Simulation summary

Compound & Symmetry & Case & Theory & Remark & ΔH$_{sol}$ (elemental solute reference) [eV] \\
\hline
Ti$_6$Sn$_2$O & #164 & dilute Cu dopant & r²SCAN & it replaces Sn; with a chemical potential of -1.06 eV for the replaced atom & 0.45 \\
nickel digermanide & #64 & dilute Ga dopant & r²SCAN & it replaces Ge; with a chemical potential of 0.0 eV for the replaced atom & -0.58 \\
divanadium carbide & #164 & dilute Al dopant & r²SCAN & it replaces V; with a chemical potential of -0.28 eV for the replaced atom & 0.85 \\
SRO & #62 & dilute Y dopant & r²SCAN & it replaces Ru; with a chemical potential of -1.27 eV for the replaced atom & -7.60 \\
ZrAl$_8$C$_7$ & #166 & dilute Co dopant & r²SCAN & it replaces Al; with a chemical potential of -0.39 eV for the replaced atom & 1.79 \\
awaruite (FeNi$_3$) & - & dilute Ag dopant & r²SCAN & it replaces Fe; with a chemical potential of -0.51 eV for the replaced atom & 0.96 \\
full-Heusler Co$_2$FeAl & - & dilute Ga dopant & r²SCAN & it replaces Al; with a chemical potential of -1.12 eV for the replaced atom & -0.56 \\
Heusler Co$_2$MnGa & - & dilute Bi dopant & r²SCAN & it replaces Ga; with a chemical potential of -0.43 eV for the replaced atom & 1.61 \\